Calculated properties

Measurements on SnSe2 (P-3m1) find an electron affinity of 5.18 eV (n-type). Calculations on a sheet of 1T-SnSe2 (space group P-3m1) (1 layer) with PBE+D3 yield an electron affinity of 5.32 eV.